We ran OFR2 on the (1 1 0) face of CdO (cadmium oxide) (I4/mcm, No. 140) (d_slab = 10.8 Å) (remark: doubtful: it includes the strain energy of another functional's geometry) and found that its surface energy is 0.69 J/m2. Experimentally, CdO (Fm-3m) has a mean surface energy of 0.5 J/m² (rough surface enthalpy from heat of dissolution of powder, heat of solution calorimetry). We ran r2SCAN+rVV10 on the (10-10) face of Ni2Zn2Ge (P-3m1, No. 164) (d_slab = 3.4 Å) (remark: doubtful: it includes the strain energy of another functional's geometry) and found that its surface energy is 1.99 J/m2. We ran LDA on the (0 0 1) face of LaAlGe2 (Cmcm, No. 63) (d_slab = 4.7 Å) (remark: doubtful: it includes the strain energy of another functional's geometry) and found that its surface energy is 0.71 J/m2. We ran r2SCAN on the (1 1 0) face of BaAg2Sb2 (P4/nmm, No. 129) (d_slab = 9.5 Å) and found that its surface energy is 0.63 J/m2.